Calculated properties

Compound, Space group, System, experiment, Functional, Remark, Result
TiCu2Ga5, I4/mmm, -, -, MS-PBEl, -, density of states within about 0.2 eV of the Fermi level 0.281 states/eV per atom
rock-salt InP, Fm-3m, at 1 GPa, "InP (F-43m) at ambient pressure: shear modulus = 34 GPa, Young's modulus = 86 GPa", r2SCAN, -, density of states within about 0.2 eV of the Fermi level 0.496 states/eV per atom; mean Fermi velocity 7.133 10⁵ m/s; shear modulus (Hill average) 42.73 GPa; Young's modulus (Hill average) 110.6 GPa; elastic constant C11 168.8 GPa; elastic constant C12 49.84 GPa
Sr2FeNbO6, C2/m, -, -, LDA, not the ground state, density of states within about 0.2 eV of the Fermi level 0.368 states/eV per atom; spin polarisation near the Fermi level -0.13 %; largest spin moment on one atom 3.444 μB
beta-Sn, I41/amd, -1.2% uniaxial strain along [001], -, SCAN, -, density of states within about 0.2 eV of the Fermi level 0.455 states/eV per atom; mean Fermi velocity 13.33 10⁵ m/s
NiPtCuAl3, Pmm2, external pressure of 5 GPa, -, LDA, -, density of states within about 0.2 eV of the Fermi level 0.419 states/eV per atom
Ni2CoAl5, Imm2, -, -, PBEsol, -, density of states within about 0.2 eV of the Fermi level 0.350 states/eV per atom
LaCuGe, P-6m2, -0.75% biaxial strain parallel to (0001), -, r2SCAN, -, "density of states within about 0.2 eV of the Fermi level 0.597 states/eV per atom; mean Fermi velocity 2.477 10⁵ m/s; energy relative to the unstrained cell 1.679 meV/atom; mean in-plane stress, positive in tension -1.562 GPa"
Au3AgIn3Sb2, I-4m2, -3% biaxial strain parallel to (110), -, optB88-vdW, -, density of states within about 0.2 eV of the Fermi level 0.300 states/eV per atom
MgLuPd4In2, R-3m, -, -, v2-sregTM, -, density of states within about 0.2 eV of the Fermi level 0.370 states/eV per atom
USb, Pm-3m, -, "USb (NaCl type, Fm-3m): ordered moment = 2.82 μB (for U, extrapolated to 0 K, neutron diffraction)", PBEsol+SOC, -, "density of states within about 0.2 eV of the Fermi level 2.443 states/eV per atom; largest spin moment on one atom 2.227 μB; largest orbital moment on one atom, in size 2.122 μB; energy relative to the rocksalt structure -38.16 meV/atom"
Ni3Ge, P6_3/mmc, -, -, LDA, -, density of states within about 0.2 eV of the Fermi level 0.655 states/eV per atom
MgLa2FeO6, C2/m, external pressure of 6 GPa, -, PBEsol, -, density of states within about 0.2 eV of the Fermi level 0.509 states/eV per atom; spin polarisation near the Fermi level -100 %; largest spin moment on one atom 1.645 μB